Compound & Symmetry & Theory & Result \\
\hline
La3Fe2H13 & R-3m, no. 166 & DFT (r2SCAN) & volumetric mass density 4.25 g cm⁻³; atomization energy per atom 3.35 eV atom⁻¹ \\
CdGa2HfN4 & P3m1, no. 156 & hybrid DFT (HSE06) & volume 12 Å^3/atom \\
LuNi2Ga & Fm-3m, no. 225 & DFT (r2SCAN) & total magnetic moment per atom 0.0 μB/atom \\
LaPtCuPb2 & P4/nmm & DFT (r2SCAN) & volume 24 Å^3/atom \\